When CuSn2 in Pnnm is calculated with DFT-r2SCAN, the volume is 22.3 Å3/atom. We ran SCAN on ordered In0.75Ga0.25 in Pm-3m (on the lattice of Mg3Ga) and found that its DOS within ~0.2 eV of EF is 0.432 states/eV per atom and its average electron speed at the Fermi level is 11.96 10⁵ m/s. We ran vdW-DF3-opt1 on Ta3Tl in P4/mmm (at 3 GPa) (remark: without LO-TO splitting) and found that its maximum zone-center phonon frequency (no LO-TO splitting) is 185 cm-1. When PbMgSnHgTe4 in P2/m is calculated with DFT-PBEsol, the heat of formation is -0.34 eV/atom.